Calculated properties

## a-InGaZnO (In:Ga:Zn = 4:2:3) with one O atom replaced by F
HSE06 results
remark: a learned potential made the glass; not checked against measurements; some of its traps are shallow in r2SCAN, and may ionise in a larger cell
standard deviation of the (+1/-1) charge transition level over sites: 0.20 eV

## substrate-free HfO$_2$ film with a thickness of 5 cation layers, cut parallel to the (111) plane of the polar Pca21 crystal, polar axis along c, each face with 1 × (2 N substituted for 3 O) per 45 Å² surface cell
r²SCAN+rVV10 results
remark: not checked against measurements
distance between cation planes 1 and 2, counting from the positively polarised side: 2.901 Å
distance between cation planes 2 and 3, counting from the positively polarised side: 2.926 Å
distance between cation planes 3 and 4, counting from the positively polarised side: 2.974 Å
distance between cation planes 4 and 5, counting from the positively polarised side: 2.868 Å

## β-gallium(III) oxide in C2/m, #12, tungsten incorporated on the gallium sublattice, charge +2, spin 1/2, on the Ga site with 6 O at a mean 2.00 Å, about Cs symmetry, nucleus: O with 3 Ga at 1.91 to 2.12 Å and 1 W at 2.07 Å, 2.07 Å from the atom with the most spin, mean of 2 alike
DD-PBE0 on HSE06 geometries results
isotropic part of the ¹⁷O hyperfine tensor: -0.47 MHz
anisotropic ¹⁷O hyperfine coupling constant b (A∥ = a + 2b): -3.82 MHz
eQV_zz/h at the ¹⁷O nucleus: -2.19 MHz
local spin population from Voronoi analysis: 0.037 electrons

## B$_2$V$_3$ in P4/mbm, #127
r²SCAN + SOC results
remark: not checked against measurements
resistivity–mean free path product for transport along a, constant-λ approximation: 17.0 ×10⁻¹⁶ Ω m²
ρ₀λ product along c (constant mean free path approximation): 10.0 ×10⁻¹⁶ Ω m²
(ρ₀λ)_avg, average over transport directions, constant mean free path: 13.8 ×10⁻¹⁶ Ω m²